CrMoN2 (space group P3m1) by DFT (PBE) (remark: doubtful) -> density 7.980 g/cm³, mean distance to the nearest neighbour 2.086 Å, lattice constant a 2.790 Å, lattice constant c 10.86 Å, mean distance from the Cr site to its 6 nearest neighbours 2.055 Å
tetragonal GeAs2S2Te2 (space group I-4m2) by r2SCAN meta-GGA -> density 5.235 g/cm³, mean distance to the nearest neighbour 2.686 Å, lattice constant a 5.481 Å, lattice constant c 11.44 Å, mean distance from the As site to its 6 nearest neighbours 2.735 Å
tetragonal CSi7 (space group P-4m2) by r2SCAN meta-GGA -> density 2.495 g/cm³, mean distance to the nearest neighbour 2.217 Å, lattice constant a 3.649 Å, lattice constant c 10.43 Å, mean distance from the C site to its 4 nearest neighbours 2.076 Å
tetragonal Y2Mn2O3S3 (space group P-4m2) by DFT (PBEsol) -> density 4.588 g/cm³, mean distance to the nearest neighbour 2.177 Å, lattice constant a 3.702 Å, lattice constant c 11.40 Å, mean distance from the Mn site to its 5 nearest neighbours 2.063 Å
monoclinic TiZr3S2Se6 (space group Pm) by PBE+D3(BJ) -> density 5.205 g/cm³, mean distance to the nearest neighbour 2.570 Å, lattice constant a 6.323 Å, lattice constant b 3.649 Å, lattice constant c 11.88 Å, β of the conventional cell 90.34 °
tetragonal Hf2TaNbC4 (space group I4/mmm) by DFT (PBE) -> density 11.91 g/cm³, mean distance to the nearest neighbour 2.258 Å, lattice constant a 4.556 Å, lattice constant c 18.25 Å
GdMnPb (space group P63/mmc) by DFT (PBE) (remark: not the ground state) -> density 9.695 g/cm³, mean distance to the nearest neighbour 2.987 Å, lattice constant a 4.891 Å, lattice constant c 6.935 Å, mean distance from the Mn site to its 3 nearest neighbours 2.824 Å
CuAu-I ordered InGaAs2 (space group P-4m2) by DFT (PBEsol) -> density 5.469 g/cm³, mean distance to the nearest neighbour 2.513 Å, lattice constant a 4.150 Å, lattice constant c 5.895 Å, mean distance from the As site to its 4 nearest neighbours 2.547 Å
monoclinic Mo4Nb2N3 (space group C2/m) by DFT (PBE) -> density 8.857 g/cm³, mean distance to the nearest neighbour 2.096 Å, lattice constant a 5.223 Å, lattice constant b 8.973 Å, lattice constant c 4.894 Å, β of the conventional cell 90.88 °
orthorhombic Mo7Rh (space group Amm2) by DFT (PBEsol) -> density 10.53 g/cm³, mean distance to the nearest neighbour 2.598 Å, lattice constant a 2.598 Å, lattice constant b 9.220 Å, lattice constant c 10.20 Å, mean distance from the Mo site to its 12 nearest neighbours 2.800 Å
tetragonal La2Mn2O3Se2 (space group I4/mmm), AFM stacking of FM (101) layers by DFT (PBE) -> density 6.058 g/cm³, mean distance to the nearest neighbour 2.367 Å
rhombohedral ordered Al0.5In1.5O3 (space group R3) by DFT-LDA -> density 6.889 g/cm³, mean distance to the nearest neighbour 1.979 Å, lattice constant a 5.294 Å, lattice constant c 13.93 Å, mean distance from the Al site to its 6 nearest neighbours 1.933 Å
NaBiS2 (space group Fdd2) by r2SCAN meta-GGA -> density 5.113 g/cm³, mean distance to the nearest neighbour 2.696 Å, lattice constant a 8.107 Å, lattice constant b 11.66 Å, lattice constant c 8.138 Å, shortest distance from Bi to another atom 2.637 Å
cubic CsTlCl3 (space group Fm-3m), -2% biaxial strain parallel to (001) by r2SCAN meta-GGA -> density 4.372 g/cm³, mean distance to the nearest neighbour 2.878 Å, shortest distance from Cs to its first shell of neighbours 3.871 Å, longest distance from Cs to its first shell of neighbours 3.929 Å, strain normal to the (001) plane 0.973 %
cubic HfCo2 (space group Fd-3m), -0.5% biaxial strain parallel to (001) by DFT (PBEsol) -> density 12.66 g/cm³, mean distance to the nearest neighbour 2.526 Å, shortest distance from Co to its first shell of neighbours 2.388 Å, longest distance from Co to its first shell of neighbours 2.399 Å, strain normal to the (001) plane 0.442 %
tetragonal Sr3Sn2O7 (space group I4/mmm) by r2SCAN meta-GGA -> density 5.958 g/cm³, mean distance to the nearest neighbour 2.166 Å, lattice constant a 4.063 Å, lattice constant c 20.67 Å, mean distance from the Sn site to its 6 nearest neighbours 2.036 Å